Simulation summary

With r²SCAN on HSE06 geometries, we obtain for the Ge_Si–O_i complex in alpha-quartz silica (charge +2, spin 1, about C1 symmetry, nucleus: O with 2 Si at 1.57 to 1.65 Å, 3.32 Å from the atom with the most spin) (remark: in a test radical the isotropic part was over 25% off the all-electron value) a ¹⁷O isotropic hyperfine coupling constant of -4.85 MHz and a ¹⁷O dipolar hyperfine coupling T (A∥ = a_iso + 2T) of -1.87 MHz.
Calculations on the H_i–H_i complex in ferroelectric orthorhombic hafnium oxide (charge +1, spin 1/2, about C1 symmetry, nucleus: O with 4 Hf at 2.12 to 2.21 Å, 2.55 Å from the atom with the most spin) with r²SCAN on HSE06 geometries (remark: this charge is never the stable one; the electron may be partly the host's own; in a test radical the isotropic part was over 25% off the all-electron value) yield a ¹⁷O isotropic hyperfine coupling constant of -19.1 MHz and a ¹⁷O dipolar hyperfine coupling T (A∥ = a_iso + 2T) of -4.35 MHz.